Calculated properties

compound, space group, theory, cell volume per atom [Å³/atom]
MoNi₅, #65, HSE06 hybrid DFT, 11.1
Ba₃Ge₄Mg₅, #215, DFT-LDA, 28.3